Simulation summary

At the r²SCAN level, orthorhombic As5 Ga3 In3 P1 (space group Pmm2, No. 25) shows a conduction-band effective mass of 0.03 m_e. According to WC, tetragonal Ge1 Sc2 Se2 Te2 (space group I-4m2, No. 119) (remark: doubtful: the gap is so narrow that the bands may be inverted) has a conduction-band effective mass of 0.44 m_e. According to GGA-PBEsol, ZrTi3O8 (space group Cm) (+3% biaxial strain in the (010) plane) has a conduction-band effective mass of 0.81 m_e. According to r²SCAN, tetragonal Ba1 O3 Ti1 (space group I4/m, No. 87) has a conduction-band effective mass of 3.80 m_e. Measurements on Ba1 O3 Ti1 (P4mm) find an electron mass of 6.5 m_e. At the rVV10 level, orthorhombic Ge1 S2 Sn1 (space group Pmn21, No. 31) shows a conduction-band effective mass of 0.35 m_e. At the PBE+D3(BJ) level, rhombohedral Bi3 Sb1 Te6 (space group R3m, No. 160) (biaxially strained by -2.4% in the (0001) plane) (remark: doubtful: the gap is so narrow that the bands may be inverted) shows a conduction-band effective mass of 0.14 m_e. At the GGA-PBE level, rhombohedral Ba1 Hg1 O2 (space group R-3m, No. 166) shows a conduction-band effective mass of 0.57 m_e. According to GGA-PBE, trigonal Ge1 Sc4 Te7 (space group P-3m1, No. 164) has a conduction-band effective mass of 0.60 m_e.